Relaxed structures from a DFT study of P on S's site at the S core of the 30° Shockley partial in ZnS (F-43m)

They can include metastable forms and reference structures, such as a clean host or a free molecule. Learned potentials proposed many of the starting structures, and made any amorphous part.

The defect in the dipole's cell (PS287Zn288, charge -1), relaxed in r2SCAN:
576
Lattice="20.4859 -18.6917 0.9476 19.2474 18.6917 -1.1336 0 0 15.2456" pbc="T T T"
Zn 12.67 9.676 -0.459
Zn 25.894 9.743 -0.528
S 25.883 12.06 -0.483
S 21.547 5.834 -0.376
Zn 17.096 6.569 -0.373
Zn 23.738 6.62 -0.444
S 17.091 8.912 -0.4
S 23.704 8.948 -0.447
Zn 19.293 9.703 -0.398
S 12.698 12.021 -0.446
S 19.309 12.04 -0.371
Zn 14.91 12.798 -0.377
Zn 21.509 12.838 -0.403
S 21.548 15.172 -0.335
Zn 17.179 15.934 -0.287
Zn 19.653 0.39 -0.105
Zn 17.59 -2.741 0.107
Zn 24.219 -2.717 0.084
Zn 12.94 0.296 0.119
S 15.425 -3.552 0.193
S 28.759 -3.426 0.189
Zn 15.459 -5.87 0.267
Zn 28.745 -5.791 0.289
S 13.288 -6.705 0.38
Zn 11.05 -2.808 0.52
Zn 8.843 -5.883 0.554
S 8.832 -3.58 0.632
Zn 30.997 -2.767 0.555
S 35.453 -3.554 0.654
Zn 4.501 -2.711 0.741
S 4.579 -0.374 0.846
S 37.814 -0.418 0.782
Zn 8.931 0.389 0.827
S 31.214 -0.411 0.893
Zn 2.41 0.414 0.911
Zn 35.643 0.381 0.853
S 35.762 2.713 1.013
P 10.986 -0.568 1.132
Zn 4.814 3.533 1.081
Zn 31.468 3.578 1.13
S 9.258 2.728 1.15
S 31.442 5.884 1.197
Zn 7.109 6.625 1.227
Zn 29.26 0.622 1.253
S 29.254 2.868 1.345
Zn 11.537 3.372 1.413
S 11.549 5.751 1.398
Zn 27.017 6.674 1.353
S 27.001 8.987 1.373
Zn 24.799 12.854 1.429
Zn 24.896 3.533 1.517
S 18.233 5.822 1.539
S 24.842 5.858 1.468
Zn 13.76 6.537 1.485
Zn 20.429 6.605 1.525
S 13.773 8.89 1.454
S 20.404 8.938 1.507
Zn 15.98 9.676 1.505
Zn 22.601 9.728 1.463
S 16.008 12.019 1.529
S 22.602 12.058 1.496
Zn 18.212 12.812 1.541
S 16.12 2.697 1.588
S 22.73 2.726 1.614
Zn 18.308 3.489 1.612
S 18.265 15.15 1.614
Zn 20.468 15.958 1.584
S 20.745 -0.395 1.824
S 27.318 -0.38 1.757
Zn 16.43 0.381 1.831
Zn 22.916 0.4 1.776
S 14.324 -0.471 1.92
S 23.078 -15.942 2.027
S 18.706 -3.512 2.023
S 25.363 -3.474 2.023
Zn 20.892 -2.725 1.983
Zn 18.709 -15.175 2.075
S 18.768 -12.842 2.142
S 25.371 -12.819 2.106
Zn 20.969 -12.049 2.103
S 20.99 -9.713 2.127
Zn 23.195 -8.931 2.12
S 23.191 -6.591 2.089
Zn 18.757 -5.841 2.103
Zn 25.398 -5.818 2.116
Zn 14.34 -2.788 2.111
Zn 27.582 -2.725 2.057
Zn 14.405 -12.07 2.229
S 27.62 -9.716 2.178
Zn 16.587 -8.958 2.184
S 16.569 -6.634 2.175
S 29.851 -6.601 2.218
S 14.396 -9.755 2.273
Zn 29.838 -8.961 2.27
Zn 12.187 -6.008 2.309
S 12.225 -3.728 2.302
Zn 9.964 -8.971 2.4
S 9.954 -6.659 2.446
Zn 32.078 -5.875 2.397
S 32.119 -3.525 2.475
Zn 7.766 -2.73 2.532
S 5.564 -3.514 2.635
Zn 34.353 -2.768 2.559
S 7.741 -0.398 2.682
S 34.5 -0.423 2.735
Zn 38.889 0.393 2.697
S 1.331 -0.394 2.819
Zn 5.619 0.436 2.784
Zn 32.35 0.418 2.811
Zn 34.69 3.51 2.928
S 32.485 2.734 3.035
S 5.91 2.759 2.991
Zn 8.167 3.486 3.057
S 8.209 5.833 3.143
Zn 30.341 6.65 3.119
S 28.131 5.917 3.249
S 10.454 8.919 3.241
Zn 28.122 3.617 3.257
Zn 10.443 6.557 3.284
Zn 12.667 9.683 3.349
Zn 25.899 9.766 3.283
S 25.901 12.086 3.322
S 11.061 -0.587 3.355
S 12.767 2.645 3.371
S 25.995 2.751 3.437
S 14.904 5.793 3.403
S 21.544 5.841 3.435
Zn 17.108 6.575 3.442
Zn 23.73 6.637 3.372
S 17.096 8.915 3.415
S 23.709 8.964 3.365
Zn 19.297 9.703 3.418
S 12.692 12.032 3.361
S 19.312 12.039 3.443
Zn 14.907 12.802 3.434
Zn 21.511 12.835 3.412
S 19.432 2.718 3.535
Zn 14.967 3.452 3.47
Zn 21.612 3.512 3.507
S 21.548 15.169 3.48
Zn 17.174 15.936 3.527
Zn 26.162 0.44 3.63
S 24.016 -0.391 3.704
Zn 13.169 0.348 3.741
Zn 19.635 0.393 3.716
S 17.477 -0.408 3.774
Zn 21.99 -15.16 3.939
S 22.012 -3.495 3.907
Zn 17.597 -2.735 3.927
Zn 24.213 -2.723 3.913
S 19.786 -15.963 3.977
S 22.063 -12.824 4.006
Zn 24.273 -12.042 4.013
S 24.304 -9.7 4.03
Zn 19.883 -8.943 4.036
S 19.868 -6.61 4.015
S 26.527 -6.578 4.036
Zn 22.067 -5.83 3.992
S 15.43 -3.546 4.033
S 28.755 -3.436 4.016
S 15.478 -12.855 4.133
Zn 17.675 -12.062 4.057
S 17.685 -9.732 4.089
Zn 26.518 -8.928 4.076
Zn 15.459 -5.867 4.089
Zn 28.744 -5.805 4.109
Zn 11.088 -2.859 4.118
Zn 13.293 -9.006 4.198
S 13.288 -6.699 4.225
S 11.076 -9.728 4.297
Zn 8.862 -5.846 4.359
S 8.867 -3.522 4.412
Zn 30.994 -2.759 4.379
S 35.446 -3.549 4.463
Zn 9.014 0.351 4.497
Zn 4.5 -2.716 4.556
S 37.784 -0.414 4.59
S 4.558 -0.381 4.677
S 31.188 -0.402 4.69
Zn 2.399 0.417 4.74
Zn 35.603 0.378 4.654
S 35.75 2.71 4.826
S 9.34 2.65 4.94
Zn 4.815 3.534 4.899
Zn 31.46 3.579 4.966
S 31.439 5.888 5.015
Zn 7.109 6.621 5.041
Zn 29.253 0.628 5.184
S 29.243 2.874 5.154
Zn 11.596 3.374 5.239
S 11.558 5.749 5.205
Zn 27.014 6.688 5.16
S 27.006 9.002 5.177
Zn 24.811 12.864 5.241
Zn 24.879 3.542 5.341
S 24.839 5.866 5.273
Zn 13.766 6.545 5.297
Zn 20.433 6.603 5.345
S 13.774 8.897 5.262
S 20.41 8.937 5.321
Zn 15.981 9.682 5.317
Zn 22.607 9.731 5.28
S 16.008 12.025 5.339
S 22.613 12.063 5.308
S 16.113 2.701 5.407
S 22.714 2.727 5.419
Zn 18.307 3.482 5.434
S 18.236 5.818 5.354
Zn 18.213 12.815 5.353
S 18.266 15.153 5.424
Zn 20.471 15.957 5.398
S 20.707 -0.401 5.639
S 27.295 -0.387 5.551
Zn 16.322 0.373 5.64
Zn 22.87 0.401 5.583
S 14.153 -0.416 5.71
S 23.079 -15.941 5.841
S 18.692 -3.511 5.848
S 25.356 -3.477 5.841
Zn 20.88 -2.729 5.805
Zn 18.699 -15.178 5.89
S 25.37 -12.82 5.919
Zn 20.965 -12.052 5.918
S 20.989 -9.717 5.94
Zn 23.193 -8.933 5.935
S 23.189 -6.595 5.903
Zn 18.751 -5.84 5.922
Zn 25.396 -5.821 5.935
Zn 14.282 -2.745 5.904
Zn 27.576 -2.731 5.895
S 18.764 -12.845 5.956
S 27.621 -9.722 5.988
Zn 16.583 -8.951 6.004
S 16.56 -6.626 6.001
S 29.852 -6.609 6.032
Zn 14.399 -12.06 6.055
S 14.392 -9.743 6.104
Zn 29.838 -8.966 6.081
Zn 12.162 -5.873 6.104
S 12.124 -3.565 6.069
Zn 9.968 -8.944 6.212
Zn 32.073 -5.866 6.211
S 9.955 -6.627 6.252
S 32.111 -3.521 6.289
Zn 7.801 -2.697 6.347
S 5.595 -3.502 6.437
Zn 34.341 -2.763 6.372
S 7.869 -0.374 6.422
S 34.489 -0.423 6.54
Zn 5.718 0.413 6.55
Zn 38.88 0.389 6.506
S 1.327 -0.394 6.642
Zn 32.325 0.397 6.675
Zn 34.672 3.506 6.744
S 5.939 2.747 6.787
Zn 8.2 3.449 6.843
S 32.477 2.729 6.852
S 8.221 5.809 6.936
Zn 30.335 6.663 6.942
S 28.122 5.942 7.049
Zn 28.113 3.635 7.087
Zn 10.446 6.556 7.093
S 10.454 8.918 7.053
Zn 25.901 9.756 7.1
S 25.895 12.076 7.136
S 12.766 2.675 7.202
S 25.979 2.752 7.231
S 14.908 5.803 7.215
Zn 23.738 6.623 7.196
S 17.099 8.92 7.225
S 23.71 8.954 7.18
Zn 12.667 9.685 7.16
Zn 19.301 9.708 7.229
S 12.693 12.032 7.169
Zn 14.905 12.806 7.245
Zn 21.52 12.842 7.222
Zn 14.963 3.461 7.293
Zn 21.618 3.496 7.336
S 21.548 5.83 7.251
Zn 17.111 6.581 7.254
S 19.318 12.045 7.253
S 21.568 15.176 7.288
Zn 17.172 15.937 7.337
Zn 26.103 0.433 7.41
S 19.43 2.711 7.355
S 10.954 -0.536 7.48
S 23.951 -0.398 7.49
Zn 19.592 0.382 7.536
S 17.41 -0.4 7.579
Zn 13.006 0.358 7.622
S 22.001 -3.504 7.719
Zn 17.556 -2.728 7.739
Zn 24.202 -2.719 7.733
S 19.784 -15.966 7.787
Zn 21.989 -15.166 7.753
S 22.063 -12.83 7.818
Zn 24.272 -12.046 7.826
S 24.305 -9.706 7.841
Zn 19.881 -8.946 7.85
S 19.863 -6.615 7.827
S 26.529 -6.585 7.846
Zn 22.062 -5.835 7.805
S 15.371 -3.506 7.836
S 28.763 -3.444 7.823
S 15.477 -12.856 7.946
Zn 17.671 -12.064 7.871
S 17.684 -9.733 7.902
Zn 26.518 -8.931 7.885
Zn 15.436 -5.833 7.9
Zn 28.745 -5.798 7.92
Zn 13.275 -8.941 8.007
S 13.247 -6.62 8.026
Zn 11.027 -2.729 8.013
S 11.075 -9.708 8.107
Zn 8.851 -5.85 8.174
S 8.841 -3.538 8.234
Zn 30.998 -2.681 8.196
S 35.444 -3.546 8.271
Zn 4.526 -2.71 8.361
S 37.784 -0.415 8.399
Zn 9.094 0.372 8.39
S 4.633 -0.373 8.468
S 31.112 -0.37 8.485
Zn 2.453 0.408 8.54
Zn 35.599 0.371 8.461
S 35.748 2.705 8.632
Zn 4.834 3.523 8.696
S 9.316 2.7 8.774
Zn 31.391 3.554 8.779
S 31.438 5.882 8.823
Zn 7.117 6.616 8.833
S 29.208 2.862 8.919
S 11.557 5.769 9.02
Zn 27.027 6.675 8.985
S 27.008 8.994 8.994
Zn 11.569 3.398 9.054
S 24.851 5.846 9.092
Zn 13.768 6.55 9.11
S 13.776 8.901 9.073
S 20.41 8.936 9.132
Zn 15.983 9.686 9.127
Zn 22.608 9.731 9.092
S 16.01 12.028 9.149
S 22.614 12.063 9.12
Zn 24.813 12.865 9.055
S 16.104 2.702 9.226
S 22.736 2.718 9.243
Zn 24.92 3.511 9.178
S 18.234 5.817 9.167
Zn 20.432 6.601 9.157
Zn 18.215 12.819 9.162
S 18.272 15.156 9.232
Zn 20.48 15.959 9.203
S 27.158 -0.433 9.253
Zn 18.3 3.48 9.25
S 20.713 -0.399 9.449
Zn 22.899 0.387 9.42
Zn 16.282 0.374 9.479
S 23.096 -15.947 9.646
S 18.675 -3.506 9.648
S 25.339 -3.506 9.647
Zn 20.868 -2.727 9.611
S 14.106 -0.4 9.571
Zn 18.694 -15.184 9.7
S 25.378 -12.827 9.725
Zn 20.965 -12.058 9.729
Zn 23.192 -8.943 9.745
S 23.183 -6.609 9.713
Zn 18.743 -5.835 9.728
Zn 25.388 -5.834 9.742
Zn 14.248 -2.723 9.743
Zn 27.547 -2.696 9.664
Zn 29.214 0.609 9.678
S 18.765 -12.851 9.765
S 20.989 -9.724 9.75
S 27.623 -9.725 9.794
Zn 16.578 -8.942 9.809
S 16.549 -6.615 9.8
S 29.851 -6.605 9.845
Zn 14.386 -12.051 9.859
S 14.384 -9.727 9.896
Zn 29.838 -8.961 9.892
Zn 12.137 -5.825 9.942
S 12.075 -3.508 9.947
Zn 9.967 -8.94 10.027
Zn 32.074 -5.862 10.016
S 9.946 -6.623 10.07
S 32.118 -3.524 10.089
Zn 7.811 -2.714 10.17
Zn 34.34 -2.749 10.181
S 5.598 -3.499 10.256
S 7.931 -0.38 10.273
S 34.488 -0.417 10.343
Zn 38.894 0.387 10.307
S 1.347 -0.393 10.436
Zn 32.267 0.348 10.435
Zn 5.76 0.412 10.374
Zn 34.646 3.491 10.543
S 5.937 2.748 10.601
S 32.462 2.702 10.651
Zn 8.18 3.497 10.66
S 8.214 5.844 10.75
Zn 30.338 6.657 10.742
Zn 28.203 3.598 10.893
S 28.135 5.924 10.875
Zn 10.446 6.566 10.91
S 10.455 8.926 10.865
Zn 25.901 9.754 10.911
S 12.732 2.657 11.011
S 14.898 5.791 11.029
Zn 23.741 6.62 11
S 17.095 8.916 11.035
S 23.71 8.951 10.99
Zn 12.67 9.686 10.971
Zn 19.297 9.706 11.038
S 12.695 12.031 10.978
S 25.892 12.074 10.952
Zn 21.517 12.841 11.032
S 26.042 2.721 11.061
Zn 14.936 3.444 11.108
Zn 21.621 3.495 11.14
S 21.548 5.83 11.062
Zn 17.102 6.574 11.065
S 19.315 12.043 11.063
Zn 14.905 12.808 11.054
S 21.565 15.176 11.099
Zn 17.173 15.94 11.143
Zn 26.247 0.371 11.245
S 19.432 2.711 11.166
S 24.031 -0.389 11.329
Zn 19.595 0.381 11.341
S 17.416 -0.401 11.389
S 22.007 -3.501 11.521
Zn 17.549 -2.729 11.548
Zn 24.208 -2.713 11.529
Zn 12.955 0.338 11.477
S 19.791 -15.968 11.592
Zn 21.997 -15.169 11.556
S 22.068 -12.832 11.627
Zn 24.279 -12.048 11.631
S 19.866 -6.615 11.629
Zn 22.065 -5.832 11.61
S 15.366 -3.508 11.649
S 28.767 -3.41 11.619
S 15.476 -12.865 11.742
Zn 17.668 -12.069 11.675
S 17.685 -9.737 11.701
S 24.309 -9.706 11.651
Zn 19.881 -8.947 11.655
Zn 26.522 -8.927 11.692
S 26.534 -6.58 11.655
Zn 15.434 -5.832 11.709
Zn 28.744 -5.768 11.724
Zn 13.277 -8.946 11.808
S 13.248 -6.627 11.828
S 11.078 -9.714 11.916
Zn 11.024 -2.736 11.922
Zn 8.85 -5.853 11.996
Zn 31.024 -2.728 12.008
Zn 29.308 0.608 12.005
S 8.838 -3.542 12.067
S 35.446 -3.544 12.08
Zn 4.523 -2.709 12.177
S 37.79 -0.412 12.201
Zn 9.013 0.405 12.224
S 11.053 -0.516 12.343
S 4.635 -0.371 12.274
Zn 2.454 0.408 12.344
Zn 35.599 0.369 12.254
S 31.365 -0.461 12.431
S 35.749 2.706 12.433
Zn 4.827 3.525 12.508
S 9.276 2.728 12.585
Zn 31.428 3.559 12.572
S 31.451 5.882 12.63
Zn 7.11 6.63 12.65
S 29.262 2.853 12.815
S 11.55 5.759 12.834
Zn 27.027 6.669 12.783
S 27.006 8.987 12.806
Zn 11.545 3.378 12.87
Zn 24.927 3.51 12.942
S 24.852 5.845 12.899
Zn 13.76 6.542 12.923
S 13.773 8.895 12.885
S 20.406 8.936 12.942
Zn 15.979 9.681 12.937
Zn 22.604 9.729 12.899
S 22.608 12.061 12.931
Zn 24.806 12.864 12.868
S 16.104 2.694 13.033
S 22.744 2.721 13.049
S 18.231 5.816 12.976
Zn 20.428 6.6 12.962
S 16.007 12.025 12.959
Zn 18.212 12.816 12.972
S 18.266 15.154 13.041
Zn 20.472 15.96 13.012
Zn 18.295 3.479 13.056
S 20.739 -0.399 13.244
S 27.407 -0.336 13.204
Zn 22.916 0.392 13.205
Zn 16.311 0.362 13.306
S 18.694 -3.512 13.445
S 25.371 -3.472 13.45
Zn 20.882 -2.727 13.413
S 14.161 -0.409 13.446
S 23.091 -15.947 13.458
Zn 18.696 -15.183 13.502
S 25.376 -12.825 13.537
Zn 20.968 -12.054 13.535
S 23.195 -6.594 13.521
Zn 18.752 -5.84 13.532
Zn 25.402 -5.81 13.545
Zn 27.577 -2.64 13.466
S 18.767 -12.848 13.572
S 20.993 -9.717 13.559
S 27.62 -9.714 13.609
Zn 16.586 -8.954 13.611
Zn 23.197 -8.932 13.553
S 16.563 -6.63 13.595
S 29.85 -6.6 13.65
Zn 14.26 -2.724 13.575
Zn 14.4 -12.065 13.655
S 14.396 -9.746 13.689
Zn 29.837 -8.956 13.702
Zn 9.967 -8.957 13.835
Zn 12.156 -5.881 13.77
Zn 32.081 -5.888 13.835
S 12.114 -3.585 13.816
S 9.951 -6.644 13.883
S 32.134 -3.555 13.921
Zn 34.353 -2.764 13.997
Zn 7.803 -2.71 13.999
S 5.588 -3.501 14.074
S 7.867 -0.375 14.129
Zn 38.886 0.391 14.112
S 1.336 -0.392 14.237
S 34.569 -0.432 14.195
Zn 5.711 0.417 14.211
Zn 32.415 0.407 14.274
S 5.915 2.753 14.421
Zn 34.695 3.507 14.355
S 32.504 2.73 14.47
Zn 8.155 3.506 14.479
Zn 30.34 6.645 14.54
S 8.206 5.852 14.566
Zn 28.147 3.619 14.664
S 28.129 5.927 14.692
Zn 10.441 6.563 14.719
S 10.453 8.925 14.676
S 12.724 2.627 14.818
S 14.894 5.78 14.839
S 26.012 2.749 14.878
Zn 14.925 3.428 14.908
Zn 21.626 3.504 14.939
Zn 26.191 0.422 15.008
S 19.442 2.716 14.969
S 24.029 -0.388 15.136
S 17.497 -0.414 15.181
S 22.017 -3.494 15.332
S 19.785 -15.964 15.403
Zn 21.992 -15.165 15.366
S 22.065 -12.827 15.438
Zn 24.276 -12.044 15.442
S 19.87 -6.61 15.44
Zn 22.069 -5.828 15.419
Zn 17.679 -12.062 15.486
S 17.688 -9.731 15.514
S 24.306 -9.701 15.463
Zn 19.885 -8.942 15.466
Zn 26.519 -8.925 15.508
S 26.53 -6.576 15.467
S 15.485 -12.855 15.556
Zn 13.293 -9.011 15.61
S 11.077 -9.73 15.727
